| Crystal | Case | Functional | Remark | Result |
|---|---|---|---|---|
| clean Cu(111) | reaction MoO2Cl2 → MoO2Cl* + Cl* at a full inhibitor layer of butylphosphonic acid (bound by BuPO3H2 → PC4H10O3* + ½ H2; 5.4 per nm²), in-plane cell area 1.48 nm², pressure of the gas 10 Pa | transition-state theory on r2SCAN+rVV10 | not checked against measurements; an inhibitor lifts off the surface, over an unknown barrier; from a constrained structure, not a true saddle; includes a rearrangement of the surface; the inhibitors move aside, over an unknown barrier; the top may be a constrained point on the way into the layer; with estimated vibrations | log10 of the frequency factor for reaction of the adsorbed molecule in s⁻¹ at 400 °C 12.6 |
| amorphous HfO2 with 6.7 F per nm² | reaction [C6H7N]* + HfCl4 → [C6H7N]·HfCl4 at a full inhibitor layer of aniline (bound by aniline → aniline*; 3.3 per nm²), 1.19 nm² cell | r2SCAN+rVV10 | not checked against measurements; one patch of a glass that a learned potential made; the slab has a lower form | reaction energy to the adsorbed products, relative to the separated reactants -0.33 eV; ΔE_rxn (separated reactants → separated products) 0.85 eV |